Simulation summary

compound & symmetry & functional & volume [Å³/atom] \\
\hline
Ti$_5$Ru$_6$Al & No. 71 & DFT-HSE06 & 14 \\